Computed values

SiO2(101) (α-cristobalite, 4.9 single silanols/nm²), band of the O-H stretch of OH bonded to La and Si (one mode per cell) at the reacting site before the step La-O-H* + HfCl4 → La-O-HfCl3* + HCl (earlier: LaCp3 binds at O-H and loses Cp as CpH, then H2O replaces the grafted group's Cp with OH, releasing CpH (twice)), cell area 1.6 nm²
functional: r2SCAN+rVV10
remark: not checked against measurements; other bonds also changed, which the equation doesn't show
IR intensity per cell from the dynamic dipole normal to the surface: 8.5 km/mol